DFT results

| Compound | Space group | Method | Remark | Result |
|---|---|---|---|---|
| Mg7HgO8 | Pmmm | PBEsol+D3(BJ) | - | directionally averaged hole effective mass (harmonic mean) 0.935 mₑ |
| GaPSiSe | P3m1 | LDA | - | directionally averaged hole effective mass (harmonic mean) 0.312 mₑ |
| RbCdInBr6 | No. 149 | r2SCAN | - | directionally averaged hole effective mass (harmonic mean) 2.296 mₑ |
| Bi2S2Se | No. 71 | LDA | doubtful | directionally averaged hole effective mass (harmonic mean) 0.197 mₑ |
| Te4AsP3I4 | No. 156 | SCAN+rVV10 | - | directionally averaged hole effective mass (harmonic mean) 0.445 mₑ; alloy formation enthalpy from the P3m1 parent compounds TeAsI and TePI -3.588 meV per atom |
| MgZn2In2O6 | No. 160 | r2SCAN | doubtful | directionally averaged hole effective mass (harmonic mean) 1.779 mₑ |
| Pb3HgSnS5 | No. 160 | r2SCAN | - | directionally averaged hole effective mass (harmonic mean) 0.366 mₑ |
| Cs2SeN2 | No. 166 | SCAN | - | directionally averaged hole effective mass (harmonic mean) 1.706 mₑ |
| ordered AlAs0.8Sb0.2 | No. 44 | v2-sregTM | - | directionally averaged hole effective mass (harmonic mean) 0.356 mₑ |
| H4PbNCl3 | No. 146 | PBEsol | - | directionally averaged hole effective mass (harmonic mean) 0.449 mₑ; Voigt–Reuss–Hill shear modulus 6.60 GPa; Young's modulus (Voigt–Reuss–Hill average) 18.39 GPa; C11 35.38 GPa; C12 25.73 GPa |
| ordered Mg0.8Hg0.2S0.4Se0.6 | No. 160 | r2SCAN | - | directionally averaged hole effective mass (harmonic mean) 0.385 mₑ |
| ordered CaTe0.25Se0.75 | No. 166 | optB88-vdW | - | directionally averaged hole effective mass (harmonic mean) 0.431 mₑ |
| Ba2SrCaS4 | Cmmm | PBEsol | doubtful | directionally averaged hole effective mass (harmonic mean) 0.514 mₑ |
| Sn2Ge2STe3 | Pm | rVV10 | - | directionally averaged hole effective mass (harmonic mean) 0.433 mₑ; Voigt–Reuss–Hill shear modulus 10.88 GPa; Young's modulus (Voigt–Reuss–Hill average) 28.48 GPa; maximum phonon frequency at Γ (simulation cell) 235.6 cm^-1; Poisson's ratio (Hill) 0.308 |
| ordered Mg0.75Hg0.25O | No. 12 | LDA | - | directionally averaged hole effective mass (harmonic mean) 1.205 mₑ |
| Sr2AlNbO6 | No. 123 | PBEsol | doubtful | directionally averaged hole effective mass (harmonic mean) 1.349 mₑ |